First-principles data

Co$_3$PtNi$_2$, (001)-oriented slab, about 10 Å thick
functional: r²SCAN
computed electronic band gap: 0.00 eV

tetragonal La$_2$AsSe in I4$_1$/amd, (001) face, 9.1 Å film
functional: rev-vdW-DF2
average DOS within approximately ±0.2 eV of the Fermi level: 0.383 states/eV per atom

Cu2Sb-type manganese aluminum germanide in P4/nmm, nickel substituting for germanium, 25% Ni
functional: PBEsol
unit-cell edge length a: 3.773 angstrom
c-axis lattice parameter: 5.897 angstrom
average of the 9 shortest interatomic distances from the doping site: 2.550 angstrom
relative change in volume per atom: -2.699 %

orthorhombic ordered Rb$_{0.5}$Li$_{0.5}$Cl in Cmcm, (100) face, 6.1 Å film
functional: HSEsol
computed smallest valence-to-conduction band gap at the same k-point: 5.630 eV

Al3PAsSb in P3m1, Si substituting for Sb, under +2.4% of biaxial strain in the (0001) plane (on the ordered crystal's own axes), 1 in 4
functional: PBEsol
substitution energy: 0.96 eV

triclinic Sr$_2$CrN$_3$ in P-1, (001) face, 12.1 Å film
functional: TASK
computed smallest valence-to-conduction band gap at the same k-point: 1.473 eV

chalcopyrite zinc tin antimonide, vanadium substituting for tin, 10% V
functional: r²SCAN
unit-cell edge length a: 6.295 angstrom
c-axis lattice parameter: 12.59 angstrom
average of the 4 shortest interatomic distances from the doping site: 2.684 angstrom
relative change in volume per atom: -1.128 %

Sc4CuC2Sb in P-6m2
functional: r²SCAN
unit-cell edge length a: 3.401 angstrom
c-axis lattice parameter: 13.49 angstrom

cubic Ni$_6$In$_2$C in Fm-3m
functional: PET-OMat-S (machine-learned potential)
remark: without LO-TO splitting
highest Γ-point phonon frequency: 596 cm⁻¹

TiNbSi in Ima2
functional: vdW-DF-cx
average DOS within approximately ±0.4 eV of the Fermi level: 0.655 states/eV per atom

orthorhombic Ti$_5$TaRu$_6$ in Immm, (001) face, 6.5 Å film
functional: HSE06
remark: doubtful: it includes the strain energy of another functional's geometry
surface energy per unit area: 2.93 J/m2

akimotoite (magnesium metasilicate) in R-3, iron substituting for silicon, 1 in 14
functional: r²SCAN+rVV10
total spin moment m$_s$ of the cell: 4 Bohr magnetons
maximum spin magnetic moment on a single atom: 3.348 Bohr magnetons

monoclinic Hf$_2$PtSe$_3$Te$_3$ in Cm, two-dimensional (2D) nanosheet, 2 layers
functional: rev-vdW-DF2
remark: doubtful: the cells may differ in a second way, such as a distortion that only some of them made, so their differences needn't come from the stated change
electron affinity: 4.60 eV

tetragonal Cs$_2$SnBr$_4$I$_2$ in I4/mmm, (100) face, 4.0 Å film
functional: AM05
remark: doubtful: it includes the strain energy of another functional's geometry
surface energy per unit area: 0.08 J/m2

tetragonal ScSiGeTaO$_8$ in I-4m2
functional: PBEsol
bulk modulus: 220 GPa

tetragonal Mg$_2$LaSnGe in I4mm, (100) face, 6.6 Å film
functional: r²SCAN
remark: doubtful
average DOS within approximately ±0.2 eV of the Fermi level: 0.586 states/eV per atom